DFT results

NaCeTi2O6 (R32) / r2SCAN+U / electron effective mass for density of states calculations 1.1 m₀ / effective density of states in the conduction band at 300 K 3e+19 cm^-3 / energy difference from the first conduction band to the next with the same spin 0.00 eV / energy of the opposite-spin conduction band minimum above the CBM 0.07 eV / hole effective mass mh* 19 m₀ / hole density-of-states effective mass 6.8 m₀
MnPaF6 (R-3) / r2SCAN+U / electron effective mass for density of states calculations 6.0 m₀ / effective density of states in the conduction band at 300 K 3.7e+20 cm^-3 / energy difference from the first conduction band to the next with the same spin 0.06 eV / energy of the opposite-spin conduction band minimum above the CBM 0.15 eV / hole density-of-states effective mass 35 m₀ / Nv at 300 K 5.2e+21 cm^-3
Na2Ru2O7 (C2/m) / DFT-r2SCAN / electron effective mass for density of states calculations 12 m₀ / effective density of states in the conduction band at 300 K 1.1e+21 cm^-3 / energy difference from the first conduction band to the next with the same spin 0.00 eV / hole effective mass mh* 6.7 m₀ / hole density-of-states effective mass 7.1 m₀ / Nv at 300 K 4.8e+20 cm^-3
C8H4Br2O2 (C2/c) / r2SCAN+rVV10 / electron effective mass for density of states calculations 5.5 m₀ / effective density of states in the conduction band at 300 K 3.2e+20 cm^-3 / splitting between the lowest and second-lowest conduction bands 0.00 eV / hole effective mass mh* 3.8 m₀ / hole density-of-states effective mass 3.7 m₀ / Nv at 300 K 1.8e+20 cm^-3
Nb3V(PO4)6 (P1) / r2SCAN+U / electron effective mass for density of states calculations 6.7 m₀ / effective density of states in the conduction band at 300 K 4.4e+20 cm^-3 / energy difference from the first conduction band to the next with the same spin 0.00 eV / energy of the opposite-spin conduction band minimum above the CBM 0.03 eV / hole density-of-states effective mass 15 m₀ / Nv at 300 K 1.5e+21 cm^-3
RbEuP4O12 (P21/c) / DFT-r2SCAN / electron effective mass for density of states calculations 18 m₀ / effective density of states in the conduction band at 300 K 1.9e+21 cm^-3 / energy difference from the first conduction band to the next with the same spin 0.00 eV / energy of the opposite-spin conduction band minimum above the CBM 3.79 eV / hole effective mass mh* 37 m₀ / hole density-of-states effective mass 9.9 m₀
Pb2ZrTiO6 (Pm) / DFT-r2SCAN / electron effective mass for density of states calculations 2.3 m₀ / effective density of states in the conduction band at 300 K 8.5e+19 cm^-3 / splitting between the lowest and second-lowest conduction bands 0.09 eV / hole effective mass mh* 0.62 m₀ / hole density-of-states effective mass 0.71 m₀ / Nv at 300 K 1.5e+19 cm^-3
Cu2HfTeSe2 (C2/m) / DFT-r2SCAN / electron effective mass for density of states calculations 1.4 m₀ / effective density of states in the conduction band at 300 K 4e+19 cm^-3 / splitting between the lowest and second-lowest conduction bands 0.43 eV / hole effective mass mh* 0.60 m₀ / hole density-of-states effective mass 0.96 m₀ / Nv at 300 K 2.3e+19 cm^-3